We ran HSE06 on SrCu2ZnO4 (P4/mmm, #123) and found that its formation energy is -1.35 eV/atom.
We ran r²SCAN on RbBiHgF6 (P-6, #174) and found that its magnetic moment is 0.00 μB/atom.